Calculated properties

[r2SCAN-L] orthorhombic Y4PdPtAl2 intermetallic (Pmm2) (remark: doubtful: it includes the strain energy of another functional's geometry): ΔE_f = -0.76 eV atom⁻¹
[WC] trigonal AlIn5P3Sb3 (P3m1) (remark: doubtful: it includes the strain energy of another functional's geometry): ΔE_f = -0.12 eV atom⁻¹